Simulation summary

formula & symmetry & case & method & result \\
\hline
monoclinic FeCoPd4Ni10 & C2/m & uniaxially strained by -1% along [010] & HSE03 & density of states within about 0.4 eV of the Fermi level 0.400 states/eV per atom; spin polarisation near the Fermi level -47.01 %; largest spin moment on one atom 3.355 μB \\
NbV4Rh & F-43m & +1.5% uniaxial strain along [001] & DFT-PBEsol & density of states within about 0.2 eV of the Fermi level 1.264 states/eV per atom; energy relative to the unstrained cell 1.706 meV/atom; uniaxial stress, positive in tension 2.672 GPa \\
orthorhombic Ti4N3O & Cmmm & - & HSE12s & density of states within about 0.2 eV of the Fermi level 0.290 states/eV per atom \\
Sr3ZrFeRuO9 & P3m1 & - & DFT-PBEsol & magnetic moment 0.3 μB/atom \\